Calculated properties

crystal; system; theory; remark; result
O at the Σ13 (431)[-111] symmetric tilt grain boundary in fcc Cu; 0.98 nm² per solute atom; DFT-PBEsol; the same calculation in r2SCAN missed its lab check; ΔE_seg for the lowest-energy segregation site, bulk Cu interstitial reference (negative = attractive) -1.24 eV
O at the coincidence interface of Cu(111) with N-terminated WC-type TaN(0001); substituting for Cu 2.8 Å from the interface plane, one solute atom per 0.66 nm², matched at 4:3 surface cells, rotated by 30°, TaN strained by -0.6% and -0.6%; DFT-r2SCAN; "not checked against measurements; an idealized interface, with no sites tried inside the TaN"; segregation energy relative to an interstitial site in bulk Cu (negative = favorable segregation) 0.15 eV
O at the coincidence interface of Cu(111) with O-terminated α-Al2O3(0001); one impurity atom per 0.72 nm², near-coincidence match of 13:4 surface cells, in-plane rotation 13.9°, misfit accommodated by straining Al2O3 -4.2% and -4.2%; DFT-r2SCAN; "not checked against measurements; an idealized interface, with no sites tried inside the Al2O3; the host has moments that may be an artifact"; ΔE_seg for the lowest-energy segregation site, bulk Cu interstitial reference (negative = attractive) -1.32 eV
C solute at the Cu(111)∥BLG coincidence-lattice interface; most stable interstitial site, one solute atom per 0.66 nm², matched at 12:13 surface cells, rotated by 16.1°, graphene strained by -1.5% and -1.5%; r2SCAN+rVV10; "not checked against measurements; an idealized interface, with no sites tried inside the graphene"; segregation energy relative to an interstitial site in bulk Cu (negative = favorable segregation) -0.25 eV
boron at the coincidence-lattice interface of copper (111) with the (0001) face of β-phase Si3N4; one impurity atom per 0.50 nm², near-coincidence match of 9:1 surface cells, in-plane rotation 0°, misfit accommodated by straining Si3N4 -0.3% and -0.3%; RPBE; "not checked against measurements; an idealized interface, with no sites tried inside the Si3N4"; ΔE_seg for the lowest-energy segregation site, bulk Cu interstitial reference (negative = attractive) -0.91 eV
C at the coincidence interface of Cu(111) with Ti-terminated TiN(111); one solute atom per 0.66 nm², matched at 4:3 surface cells, rotated by 30°, TiN strained by -2.4% and -2.4%; DFT-PBEsol; "not checked against measurements; an idealized interface, with no sites tried inside the TiN"; ΔE_seg for the lowest-energy segregation site, bulk Cu interstitial reference (negative = attractive) -2.20 eV
H-doped Cu(111)/bcc Ta(110) coincidence interface; minimum-energy interstitial site, Γ = 1/(0.78 nm²), surface cells 14:10, twist θ = 10.2°, strain ε(Ta) = 3.1% and -2.7%; DFT-r2SCAN; "not checked against measurements; an idealized interface, with no sites tried inside the Ta"; segregation energy relative to an interstitial site in bulk Cu (negative = favorable segregation) -0.78 eV
O at the coincidence interface of Cu(111) with O-terminated α-quartz SiO2(0001); one impurity atom per 0.66 nm², near-coincidence match of 4:1 surface cells, in-plane rotation 0°, misfit accommodated by straining SiO2 2.8% and 2.8%; RPBE; "not checked against measurements; an idealized interface, with no sites tried inside the SiO2"; ΔE_seg for the lowest-energy segregation site, bulk Cu interstitial reference (negative = attractive) -1.03 eV
C at the coincidence interface of Cu(111) with Ti(0001); most stable interstitial site, one solute atom per 0.66 nm², matched at 4:3 surface cells, rotated by 30°, Ti strained by -0.6% and -0.6%; DFT-r2SCAN; "not checked against measurements; an idealized interface, with no sites tried inside the Ti; a lower, rearranged form isn't counted"; segregation energy relative to an interstitial site in bulk Cu (negative = favorable segregation) -2.27 eV
C at the coincidence heterointerface formed by Ta-terminated trigonal Ta2N(0001) and Cu(111); one impurity atom per 0.72 nm², near-coincidence match of 13:9 surface cells, in-plane rotation 13.9°, misfit accommodated by straining Ta2N -1.2% and -1.2%; DFT-PBEsol; "not checked against measurements; an idealized interface, with no sites tried inside the Ta2N"; ΔE_seg for the lowest-energy segregation site, bulk Cu interstitial reference (negative = attractive) -1.90 eV